Simulation summary

Mg14AlCr3O6(CO3)14 (space group R3) was studied in r2SCAN meta-GGA (remark: the magnetic order is undecided), where its largest atomic moment equals 2.32 μB and its lead of parallel spins over the best other order equals -29 meV per magnetic atom.
Within vdW-DF3-opt2, orthorhombic tin monoselenide (space group Pnma, orthorhombic) is found to have a net magnetic moment of 0.00 μB per atom.
Bi₂IrO₅ (space group Pbam, orthorhombic) was studied in r²SCAN+rVV10, where its formation energy equals -1.15 eV per atom.
beryllium phosphide (space group P4₂/nmc, tetragonal) was studied in diffusion Monte Carlo on cohesion (with LDA's fixed nodes), where its cohesive energy by diffusion Monte Carlo equals 3.66 eV per atom.
CaInO(AsO4) (space group P21/c) was studied in r²SCAN+U+rVV10, where its formation energy equals -2.23 eV per atom.
Within r2SCAN meta-GGA, a (100) slab of scandium borate (space group P2₁, monoclinic) is found to have an ionization potential of 7.24 eV.
Within r2SCAN meta-GGA, BeW₂N₄ (space group R3m, rhombohedral) is found to have a density of 11.18 g/cm³, an energy above competing phases of 86 meV/atom and a cohesive energy of 6.19 eV/atom.
Ti₂Mo₃Al₅ (space group C2/m, monoclinic) was studied in r2SCAN meta-GGA, where its net magnetic moment equals 0.00 μB per atom.
Within r2SCAN meta-GGA, a (10-11) slab of aluminum oxide (space group P6₁, hexagonal) is found to have a surface energy of 1.47 J/m². Experiment gives Al2O3 (phase not stated) a mean surface energy of 0.905 J/m² (face).
The (100) surface of Fe2TiAl (space group Fm-3m) was studied in r2SCAN meta-GGA, where its surface energy equals 1.99 J/m².
Li₆Ni₂MnSc₂VMo₄O₁₆ (space group P222, orthorhombic) was studied in HSE06 hybrid DFT, where its calculated least direct gap equals 2.88 eV, its density equals 5.31 g/cm³ and its energy above competing phases equals 119 meV/atom.
Ni3Ga2Ge (space group P6/mmm) was studied in r2SCAN meta-GGA, where its density equals 7.75 g/cm³, its energy above competing phases equals 40 meV/atom, its cohesive energy equals 4.24 eV/atom and its states at Fermi level equals 0.53 per eV per atom.